Relaxed structures from a DFT study of these cases:
- bulk tetragonal (P42/nmc) Hf0.5Zr0.5O2; ordered alloy, clamped to the polar phase's lattice in its (100) plane, pseudocubic indices, fourfold axis in the plane along the polar phase's long axis
- bulk fcc Pt; stress-free
- a shorted capacitor of tetragonal (P42/nmc) Hf0.5Zr0.5O2 (100) between Pt(110) electrodes; 8 cation planes thick, ordered alloy, clamped to the polar phase's lattice, pseudocubic indices, fourfold axis in the plane along the polar phase's long axis, fcc Pt strained to fit the film, abrupt single-domain model

They can include metastable forms, forms that only their symmetry keeps from distorting, and reference structures, such as a clean host or a free molecule. Many lattices were held, and may come from another functional. Learned potentials proposed many of the starting structures, and made any amorphous part.

A periodic stack of film and electrode (24 Hf, 96 O, 56 Pt and 24 Zr atoms), relaxed in r2SCAN+rVV10 with its third lattice vector free:
200
Lattice="5.2453 0 0 0.0046 15.1053 0 -0.7704 5.0284 32.0945" pbc="T T T"
Hf 0.495 5.111 0.027
Hf 5.147 10.247 0.056
O 4.35 1.429 0.84
O 1.707 1.447 0.887
O 4.148 6.45 0.928
O 1.996 14.04 0.901
O 1.528 8.992 0.977
O 3.735 11.468 1.249
O 4.63 14.028 1.201
O 1.909 3.962 1.313
O 1.541 6.458 1.335
O 1.12 11.528 1.252
O 4.535 3.944 1.396
O 4.135 8.976 1.48
Zr 3.136 15.341 2.142
Hf 0.529 2.499 2.292
Hf 0.223 7.64 2.337
Zr 2.999 5.346 2.435
Zr 2.608 10.211 2.513
Hf 0.013 12.643 2.583
O 4.685 1.223 3.41
O 2.107 1.523 3.388
O 4.376 6.509 3.617
O 0.947 8.962 3.665
O 1.077 13.946 3.727
O 3.695 13.974 3.684
O 0.94 3.74 3.848
O 1.705 6.354 3.78
O 1.482 11.441 3.785
O 4.118 11.465 3.771
O 3.6 4.111 3.912
O 3.507 9.079 3.967
Zr 2.58 2.76 4.991
Hf -0.037 5.085 4.993
Zr 2.544 12.771 4.956
Hf -0.042 15.102 4.987
Zr 2.525 7.699 5.067
Hf 5.099 10.126 5.051
O 3.715 1.329 6.043
O 1.067 1.396 6.015
O 0.969 6.429 6.247
O 3.635 6.393 6.208
O 1.468 3.916 6.301
O 4.126 3.882 6.33
O 1.401 8.946 6.256
O 0.867 11.436 6.308
O 3.514 11.448 6.27
O 4.097 13.934 6.28
O 1.457 13.967 6.283
O 4.066 8.943 6.4
Hf 0 2.533 7.406
Zr 2.615 15.295 7.412
Zr 2.515 5.222 7.516
Hf -0.108 7.604 7.522
Zr 2.439 10.244 7.54
Hf -0.165 12.637 7.572
O 1.594 1.517 8.526
O 4.217 16.378 8.607
O 1.411 6.443 8.74
O 0.745 3.879 8.807
O 3.384 3.952 8.846
O 4.022 6.443 8.776
O 0.776 8.928 8.816
O 1.333 11.453 8.826
O 3.971 11.476 8.821
O 3.389 9.006 8.891
O 0.729 13.943 8.895
O 3.34 14.004 8.884
Zr 2.271 2.731 10.044
Hf 4.921 5.085 10.039
Zr 2.342 7.72 10.087
Hf 4.936 10.129 10.062
Zr 2.252 12.757 10.124
Hf 4.843 15.112 10.119
O 0.71 16.498 11.127
O 0.729 6.413 11.217
O 3.36 16.467 11.172
O 3.827 3.895 11.3
O 3.404 6.424 11.341
O 1.163 3.885 11.364
O 1.268 8.915 11.363
O 3.919 8.934 11.366
O 0.706 11.409 11.363
O 3.336 11.456 11.355
O 1.12 13.924 11.473
O 3.77 13.961 11.475
Hf 4.865 2.574 12.534
Zr 2.283 5.178 12.522
Zr 2.27 15.322 12.534
Hf -0.287 7.605 12.556
Zr 2.269 10.237 12.65
Hf 4.85 12.588 12.608
O 1.258 16.698 13.582
O 3.121 3.791 13.746
O 1.295 6.524 13.661
O 3.923 16.291 13.651
O 0.441 3.969 13.943
O 3.852 6.433 13.928
O 0.691 8.92 13.856
O 3.324 8.935 13.861
O 1.125 11.435 13.929
O 3.752 11.44 13.894
O 0.21 13.829 14.131
O 2.781 14.072 14.121
Hf 4.815 10.128 15.032
Zr 1.84 2.812 15.1
Zr 2.217 7.684 15.093
Hf 4.639 5.135 15.239
Hf 4.333 15.081 15.241
Zr 1.739 12.804 15.414
O 0.696 6.455 16.132
O 0.323 16.528 16.127
O 3.304 3.938 16.202
O 2.949 16.541 16.215
O 1.109 8.943 16.364
O 3.726 9.006 16.373
O 0.244 11.51 16.401
O 0.704 3.921 16.625
O 3.314 6.468 16.62
O 3.158 14.032 16.645
O 2.871 11.52 16.687
O 0.513 14.015 16.704
Hf 4.36 17.695 17.509
Hf -0.304 7.723 17.559
Hf 4.353 12.658 17.593
Zr 1.709 15.547 17.648
Zr 2.037 5.184 17.659
Zr 2.309 9.841 17.882
O 3.457 4.095 18.644
O 0.559 6.158 18.646
O 3.37 16.342 18.586
O 0.721 17.03 18.609
O 3.357 8.344 18.779
O 0.698 8.97 18.763
Pt 3.353 11.636 19.935
Pt 0.745 11.699 19.924
Pt 2.041 13.971 19.952
Pt 4.681 13.972 20.042
Pt 0.708 5.061 20.415
Pt 3.336 5.159 20.408
Pt 3.364 16.195 20.61
Pt 0.734 16.292 20.573
Pt 3.35 9.119 20.71
Pt 0.722 9.212 20.771
Pt 2.043 18.271 21.847
Pt 2.038 7.014 21.856
Pt 4.663 7.028 21.857
Pt 4.662 18.264 21.86
Pt 2.036 11.176 22.413
Pt 4.657 11.176 22.38
Pt 3.336 13.531 22.533
Pt 0.715 13.522 22.566
Pt 0.733 16.185 23.14
Pt 3.35 16.204 23.175
Pt 0.727 5.114 23.335
Pt 3.348 5.075 23.34
Pt 0.746 8.88 23.429
Pt 3.364 8.872 23.426
Pt -0.556 18.287 24.72
Pt 2.056 18.269 24.703
Pt 2.047 14.434 24.769
Pt -0.577 14.451 24.778
Pt -0.591 6.885 24.886
Pt 2.032 6.868 24.906
Pt -0.574 10.749 24.943
Pt 2.062 10.723 24.975
Pt 0.734 12.636 26.325
Pt 3.358 12.678 26.344
Pt 0.757 16.429 26.263
Pt 3.381 16.44 26.25
Pt 3.345 8.639 26.5
Pt 0.722 8.654 26.47
Pt 0.711 5.979 27.133
Pt 3.33 5.98 27.116
Pt -0.58 18.738 27.292
Pt 2.044 18.726 27.263
Pt -0.566 10.706 27.791
Pt 2.052 10.723 27.829
Pt -0.567 14.581 27.81
Pt 2.058 14.571 27.828
Pt 3.363 16.755 28.919
Pt 0.729 8.627 29.03
Pt 0.731 16.655 28.983
Pt 3.36 8.723 29.067
Pt 3.385 12.618 29.265
Pt 0.764 12.705 29.25
Pt -0.604 6.409 29.614
Pt 2.032 6.403 29.702
Pt 0.733 19.171 29.746
Pt 3.342 19.24 29.755
O 0.714 15.893 30.925
O 3.378 16.516 30.933
O 0.721 8.789 31.048
O 3.367 9.478 31.018
O 0.637 11.655 31.006
O 3.545 13.714 31.044
Zr 1.769 17.388 31.81
Zr 2.382 7.995 31.989
Zr 2.043 12.752 32.008
Hf -0.263 5.088 32.074
